When intermetallic Ru2Co3Ga (space group Cmmm) (at the lattice parameters of Fe2Co3Ga) is calculated with PBEsol, the average nearest-neighbor distance is 2.386 angstrom and the mean bond length between the Ru site and its 8 nearest neighbours is 2.496 angstrom.
We ran HSE06 on barium strontium aluminum sulfide (BaSrAl4S8) (space group C222) ((100) plane strained biaxially by +2%, remaining dimensions unchanged) and found that its average nearest-neighbor distance is 2.398 angstrom, its minimum first-shell coordination distance d_min of Sr is 3.193 angstrom and its maximum first-shell bond length around strontium is 3.270 angstrom.
When Cd2PbSiP4 (space group I-42m) (at the lattice parameters of Cd2PbSiAs4) is calculated with r²SCAN, the average nearest-neighbor distance is 2.465 angstrom and the mean bond length between the P site and its 4 nearest neighbours is 2.607 angstrom.
When intermetallic Pd3Ga (space group P63/mmc) (at the lattice parameters of Pd3Al) is calculated with r²SCAN, the average nearest-neighbor distance is 2.699 angstrom and the mean bond length between the Ga site and its 12 nearest neighbours is 2.735 angstrom.
We ran r²SCAN on Ca2La2CuAgO8 (space group Amm2) (at the lattice parameters of Ba2La2CuAgO8) and found that its average nearest-neighbor distance is 2.169 angstrom and its average first-shell bond length around the Ca site is 2.720 angstrom.
When intermetallic Zr4InBi (space group Cmmm) ((100) plane strained biaxially by +3%, remaining dimensions unchanged) is calculated with r²SCAN, the average nearest-neighbor distance is 3.131 angstrom, the minimum first-shell coordination distance d_min of Zr is 3.125 angstrom and the maximum first-shell bond length around zirconium is 3.422 angstrom.
We ran r²SCAN on In2Al4N3P3 (space group P3m1) (at the lattice parameters of In2Al4N3As3) and found that its average nearest-neighbor distance is 2.145 angstrom and its average first-shell bond length around the P site is 2.373 angstrom.
When intermetallic Pd2MnGa (space group Fm-3m) (at the lattice parameters of Co2MnGa) is calculated with PBEsol, the average nearest-neighbor distance is 2.449 angstrom and the mean bond length between the Pd site and its 8 nearest neighbours is 2.449 angstrom.